DFT results

Task: estimate the r2SCAN meta-GGA result for the Heᵢ⁰ defect in tetragonal AgPd₃Ti₂ (P4/mmm) (24-atom supercell, referenced to the pure elements) (remark: doubtful: it includes the strain energy of another functional's geometry).
Answer: formation energy 3.51 eV

Task: estimate the DFT (PBEsol) result for the Nb_Ti⁰ defect (site 2 of 3) in monoclinic C₆NbTi₅ (P2/m) (24-atom supercell, referenced to the pure elements).
Answer: formation energy 0.46 eV

Task: estimate the r2SCAN meta-GGA result for a neutral Si vacancy (site 2 of 2) in Sn3Ge9Si2 (P1) (28-atom cell, from the pure elements).
Answer: formation energy 1.86 eV

Task: estimate the HSE06 hybrid DFT result for a neutral La-on-Sr antisite in SrLaTi2O6 (I-42m) (40-atom cell, from the pure elements) (remark: doubtful: it includes the strain energy of another functional's geometry).
Answer: formation energy 0.05 eV

Task: estimate the PBEsol+D3(BJ) result for the V_As⁰ defect (site 5 of 6) in trigonal ordered Ga₀.₅Al₀.₅As (P3m1) (48-atom supercell, referenced to the pure elements) (remark: doubtful: it includes the strain energy of another functional's geometry).
Answer: formation energy 3.89 eV

Task: estimate the DFT-LDA result for a neutral Sb vacancy (site 3 of 3) in In5GaSb6 (P1) (36-atom cell, from the pure elements) (remark: doubtful: it includes the strain energy of another functional's geometry).
Answer: formation energy 2.83 eV

Q: What does MACE-MPA-0 (machine-learned potential) give for the V_Zr⁰ defect (3-fold site) in trigonal Hf₂N₄Zr₃ (P3̄m1) (36-atom supercell, referenced to the pure elements)?
A: The formation energy is 2.83 eV.

Q: What does AM05 give for the Arᵢ⁰ defect in monoclinic ordered Cs₁.₅Rb₀.₅AgBi (Pm) (32-atom supercell, referenced to the pure elements) (remark: doubtful: it includes the strain energy of another functional's geometry)?
A: The formation energy is 0.93 eV.

Task: estimate the r²SCAN+rVV10 result for the Mo_W⁰ defect (site 1 of 2) in trigonal MoNbTe₈W₂ (P3m1) (36-atom supercell, referenced to the pure elements).
Answer: formation energy -0.68 eV

Q: What does PET-OMAD-S (machine-learned potential) give for the V_Pd⁰ defect in rhombohedral AsBa₂GaPd₆ (R3̄m) (30-atom supercell, referenced to the pure elements)?
A: The formation energy is 0.97 eV.

Task: estimate the N12 result for a neutral Cu interstitial in ScBi3Sb2Te9 (P3m1) (45-atom cell, from the pure elements) (remark: doubtful: it includes the strain energy of another functional's geometry).
Answer: formation energy 0.47 eV

Q: What does DFT (PBEsol) give for the Cᵢ⁰ defect in tetragonal Co₄Ir₅ (I4/mmm) (27-atom supercell, referenced to the pure elements) (remark: not the ground state)?
A: The formation energy is 0.54 eV.

Task: estimate the MACE-MPA-0 (machine-learned potential) result for the V_La⁰ defect in orthorhombic CaCuLaSSe₂ (Cmcm) (36-atom supercell, referenced to the pure elements).
Answer: formation energy 5.09 eV

Task: estimate the HSE06 hybrid DFT result for the v_V⁰ defect in hexagonal NV₂Zn (P6₃/mmc) (32-atom supercell, referenced to the pure elements) (remark: doubtful: it includes the strain energy of another functional's geometry).
Answer: formation energy 2.11 eV

Task: estimate the r²SCAN+rVV10 result for the V_Rh⁰ defect (site 2 of 2) in tetragonal MgNiRh₂ (I4̄m2) (32-atom supercell, referenced to the pure elements).
Answer: formation energy 1.46 eV

Task: estimate the r2SCAN meta-GGA result for the Ag_Al⁰ defect in tetragonal Ag₂AlZn₅ (I4/mmm) (32-atom supercell, referenced to the pure elements).
Answer: formation energy -0.38 eV